First-principles data

At the r2SCAN+rVV10 level, C₆H₈Br₂O₂S [P1̄] shows an electrons per atom (filled shells, C 2p) of 2.9, a band centre from the valence band top (filled shells, C 2p) of -4.84 eV, an electrons per atom (filled shells, H 1s) of 0.7, a band centre from the valence band top (filled shells, H 1s) of -5.65 eV, an electrons per atom (filled shells, O 2p) of 4.8 and a band centre from the valence band top (filled shells, O 2p) of -3.04 eV.
At the r2SCAN level, HfPd₃Zn₂ [P3̄m1] shows a density of 11.3 g/cm³.
At the r2SCAN+rVV10 level, Sn₃Se₄ [R3̄m] shows a unscreened plasma energy of free electrons of 2.51 eV, a least unscreened plasma energy over polarisations of 1.70 eV, a lowest plasmon of 1.29 eV, a width of clear window above plasmon of 0.00 eV, a sunlight absorbed by an opaque piece of 54 % and a daylight through a 10 nm film of 30 %.
At the r2SCAN level, HfZr₄Ge₄ [P4₁2₁2] shows a states at the Fermi level per eV per atom of its element (Hf 5d) of 0.85, a states at the Fermi level per eV per atom of its element (Zr 4d) of 0.93, a states at the Fermi level per eV per atom of its element (Ge 4s) of 0.008 and a states at the Fermi level per eV per atom of its element (Ge 4p) of 0.12.
At the r2SCAN shifted to the HSE06 gap level, CsNaThF₆ [P3̄] shows a refractive index at long wavelengths of 1.50, an electronic permittivity of 2.26, a refractive index at 589 nm of 1.51, a birefringence at long wavelengths of 0.009, a birefringence at 589 nm of 0.009 and a Abbe number of 90.
At the r2SCAN level, Pt₃AgZn₄ [Pmmm] shows a plasma frequency of 7.10 eV, a rms Fermi velocity of 10.5 ×10⁵ m/s, a resistivity times mean free path of 10.7 ×10⁻¹⁶ Ω m², a lowest plasma frequency of 5.93 eV, a highest plasma frequency of 7.98 eV and a resistivity times mean free path along best axis of 8.52 ×10⁻¹⁶ Ω m².
According to r2SCAN, Sc₃Au₂In [P4/mmm] has a states at the Fermi level of 0.69 per eV per atom.
According to r2SCAN, Ce₂Te₄O₁₁Cl₂ [P1̄] has an electrons per atom (filled shells, Ce 5d) of 1.4, a band centre from the valence band top (filled shells, Ce 5d) of -3.21 eV, an electrons per atom (filled shells, Ce 4f) of 0.9, a band centre from the valence band top (filled shells, Ce 4f) of -1.77 eV, an electrons per atom (filled shells, Te 5s) of 1.4 and a band centre from the valence band top (filled shells, Te 5s) of -8.15 eV.
At the r2SCAN level, LaRhHg [Cmcm] shows a permittivity at 633 nm (ε1) of -1.6 and a permittivity at 633 nm (ε2) of 22.
At the r2SCAN level, Li₂YbPuF₈ [I4̄] shows a states at Fermi level with spin-orbit coupling of 0.91 per eV per atom.
According to r2SCAN, Ti2Ta [P-1] has a formation energy of 0.07 eV per atom.
According to r2SCAN+rVV10, Rb₃BiSc₂Se₆ [C2/m] has an electron mass (at 19° from the normal to the ab plane) of 1.1 m_e, an electron mass (along b) of 1.7 m_e and an electron mass (at 19° from a) of 1.9 m_e.
According to r2SCAN, ZrTaMn₄ [R3m] has an interband ε2 (3 eV) of 17 and an interband ε2 (5 eV) of 11.
At the r2SCAN level, YIr₄Si₂ [P4₂/mnm] shows an interband ε2 (3 eV) of 15 and an interband ε2 (5 eV) of 8.0.
According to r2SCAN+rVV10, LaIrI [P-3m1] has a mean Bader charge (La) of 1.70 e, a mean Bader charge (Ir) of -1.03 e and a mean Bader charge (I) of -0.67 e.
According to r2SCAN, LaPd₄Cu₂ [I4/mmm] has a formation energy of -0.45 eV per atom.